When chlorine at the oxygen position in Sr4O4Se3 (space group No. 6) (site 1b at 0.67 0.5 0.33) is calculated with HSE06, the (+/−) charge transition level above the VBM is 2.29 eV and the (+/−) charge transition level below the CBM is 1.06 eV.